Calculated properties

At the transition-state theory on r2SCAN+rVV10 level, H2 adsorbed on hydroxylated monoclinic ZrO2(-111), with 4.5 bridging OH per nm², carrying the product of MoCl5 → MoCl4* + Cl* (in-plane cell area 1.33 nm², pressure of the gas 10 Pa) (remark: not checked against measurements; the precursor's own reaction is doubtful; the reference surface relaxed to a lower form) shows a lg θ_eq for molecular adsorption at 250 °C, with no reactions considered of -7.9.
At the DFT-PBEsol level, randomly placed Ru atoms on Al sites in RuAl (Pm-3m) (11.8 per 100 lattice sites, or 24% of the Al sites) shows a volumetric mass density of 9.07 g/cm^3 and a volume change relative to the perfect crystal with the same number of lattice sites (uncertainty at least 0.5 percentage points) of 1.0 %.
At the B3LYP-D4/C-PCM with no outer waters level, aqueous [VO2(H2PO4)(OH)]⁻ (tetrahedral, singlet, ligand bound by 1 phosphoryl O, protonated at phosphoryl O ×2; ligand, in any protonation state: phosphate) shows a bond length from V to the ligand's phosphoryl O of 1.882 Å, a shortest bond length from V to oxo of 1.618 Å, a longest bond length from V to oxo of 1.627 Å and a V–OH distance of 1.804 angstrom.
According to RPBE//rev-vdW-DF2, NH2NH adsorbed on Ir(111) precovered with 11.6 F per nm² (1.03 nm² cell) (remark: the same calculation in rev-vdW-DF2 missed its lab check on clean surfaces) has a reaction energy of formation from gaseous NH₃ and gaseous H₂ of 0.00 eV and an adsorption energy relative to that on the clean surface (positive = destabilized) of -1.41 eV.
At the DFT-r2SCAN level, a Zn atom (bonded to 4 O; 3.31 Å from the defect) at an O vacancy (charge 0; the missing O was bonded to 1 In and 3 Zn; nearest metals In at 1.7 Å, Zn at 1.7 Å, Zn at 1.7 Å, Zn at 2.6 Å and Zn at 3.3 Å) in amorphous In-Zn oxide (In:Zn = 1:1) (remark: not checked against measurements; a learned potential made the glass; with the core hole its sign may differ) shows an initial-state Zn 1s core-level shift (CLS) from the mean Zn binding energy in the defect-free film of 0.04 eV and a Zn 1s binding energy shift in the initial-state approximation, relative to the same atom without the defect of -0.20 eV.
According to rev-vdW-DF2, an ordered monolayer of the silanetriol C12H12O3Si (O-H* + R-Si(OH)3 → O-Si(OH)2R* + H2O, R = biphenyl-4-yl) on β-Si₃N₄(0001) with surface densities of 6.0 nm⁻² for OH and 6.0 nm⁻² for NH (2 molecules/nm², 1 per cell) (remark: this kind of calculation missed its lab check; such changes were mostly too negative; the silanes aren't cross-linked) has a work function shift ΔΦ on coating (vacuum-level step, excluding band bending) of -1.54 eV.
According to transition-state theory on r2SCAN+rVV10, aniline adsorbed on bare Mo(110) surface (in-plane cell area 1.12 nm², pressure of the gas 10 Pa) has a lg θ_eq for molecular adsorption at 250 °C, with no reactions considered of 0.0.
According to r2SCAN-D4//ωB97X-D3(BJ), the gas-phase dissociative electron attachment e⁻ + SnMeI3 → SnMeI2⁻ + I (remark: not checked against measurements) has a thermochemical threshold E_th(0 K) of -0.65 eV.
At the PBEsol + Landauer transport level, S at the Σ9 (221)[11̄0] symmetric tilt grain boundary in fcc Cu (substitutional at Cu site, 2.61 solute atoms/nm²) (remark: the same calculation in r2SCAN missed its lab check on pure metals' clean boundaries) shows a segregation-induced change in GB specific resistance of 0.239 fΩ m², a RA product of 0.484 fΩ m², a mean probability of electron backscattering at the interface of 35.6 % and a conductance per area from the Landauer formula of 0.7345 ×10¹⁵ S/m².
At the r2SCAN+rVV10 level, adsorbed W(CO)₆ on clean anatase-TiO₂(101) (associative (non-dissociative) adsorption at 0.86 nm⁻²) shows a closest bonding distance of adsorbate O to surface Ti of 2.57 angstrom and a largest change in W–C bond distance upon adsorption of -0.024 angstrom.
According to transition-state theory on rev-vdW-DF2//r2SCAN+rVV10, the reaction O-H* + HfCp2Cl2 → O-Hf(C5H5)Cl2* + CpH (HfCp2Cl2 = dichlorobis(cyclopentadienyl)hafnium) at a full inhibitor layer of acetylacetone (enol) (bound by Hacac + OH* → C5H7O2* + H2O; 3.3 per nm²) on amorphous HfO2 with 6.7 OH per nm² (1.19 nm² cell, gas at 10 Pa) (remark: not checked against measurements; from a constrained structure, not a true saddle; one patch of a glass that a learned potential made; with estimated vibrations) has a decadic logarithm of the rate coefficient in s⁻¹ for reaction out of the adsorbed state at 250 °C of -27.5.
According to ωB97M-V/C-PCM//B3LYP-D4, acid-mediated hydrolysis of the silicon–fluorine bond by aqueous H₃O⁺ on a halogen-etched silicon surface modeled as a SiH(SiH₃)₂–F cluster (1 M etchant, 3 more waters treated explicitly, associative channel) (remark: this method missed its lab check; probably too high, as the hydronium must stay beside the bond) has a ΔG‡ at 25 °C (maximum rise in G from the reactants or any prior minimum) of 91.8 kJ mol⁻¹ and a decadic logarithm of the Eyring–Polanyi rate per bond in s⁻¹ at 25 °C with etchant at 1 mol dm⁻³ of -3.3.